SnBa2S4(010) [P2_1/c], outermost layer S, subsurface S, from the bulk band edges
functional: r2SCAN+rVV10
electron affinity (EA): 3.55 eV

Ni0.625Mg0.375TiO3 [R-3], random alloy
functional: r2SCAN+U
cell volume per atom: 10.2 Å³ per atom